The etch step CH2F2(g) → CH2F (on 1 Sb) + F (on 1 Ga) (CH2F2 breaking its C-F bond) on pristine GaSb(110) (supercell cross-section 1.58 nm²) was studied in r2SCAN+rVV10 (remark: charges from the smooth valence density), where its total Bader charge Q of the gas-derived atoms in the TS structure equals -0.28 e and its total QTAIM charge of the gas-derived atoms with the reaction products adsorbed equals -0.98 e.
The reaction SiH2(NEt2)2 → SiH2(NEt2)* + NEt2* (dissociative adsorption) on bare α-Al2O3(0001) (1.37 nm² cell) was studied in r2SCAN+rVV10 (remark: charges from the smooth valence density), where its combined Bader charge of the gas-phase-derived atoms in the adsorbed product state equals 0.04 e.